1. Ba3Mn2As2Te2 [R-3m]: r2SCAN+rVV10 shear modulus G 26 GPa, elastic modulus 65 GPa
2. Ni$_2$AlZr$_2$N$_5$ [P$\bar{1}$, #2]: r2SCAN mean atomic volume 10.3 Å³/atom
3. Ag2NbSbO6 [C2]: r2SCAN theoretical density 5.51 g/cm³, energy above the convex hull of competing phases 90 meV atom⁻¹, E$_{coh}$ 4.71 eV per atom
4. NiCo$_5$O$_{12}$ [C2/m, #12]: r2SCAN+U+rVV10 formation energy from the elements -0.78 eV per atom
5. NaCa$_3$Mn$_8$Si$_8$ [P4/mmm, #123]: PBEsol mean atomic volume 15.5 Å³/atom
6. BiIn$_3$Te$_6$ [P1, #1]: r2SCAN+rVV10 formation energy from the elements -0.36 eV per atom
7. BaCu3NbO5 [P-1]: r2SCAN mean atomic volume 13.9 Å³/atom
8. CdInMoO$_4$ [Imma, #74]: r2SCAN+U shear modulus G 41 GPa, elastic modulus 114 GPa
9. Ba$_2$Sb [I4/mmm, #139]: r2SCAN+rVV10 bulk modulus K 26 GPa
10. AgCoS$_2$ [R$\bar{3}$m, #166]: r2SCAN+rVV10 total magnetic moment per atom 0.00 μB/atom
11. MoMn3AlAs4 [Pm]: r2SCAN+rVV10 theoretical density 6.51 g/cm³, energy above the convex hull of competing phases 113 meV atom⁻¹, E$_{coh}$ 3.94 eV per atom, DOS at E$_F$ 0.34 per eV per atom
12. Cd2PbAs2 [P-3m1]: G0W0@HSE06 with spin-orbit coupling signed inversion gap at the G0W0 level (negative when bands are inverted) 0.13 eV, G0W0 class margin 0.13 eV, persistent inversion energy in the single-shot GW approximation 0.13 eV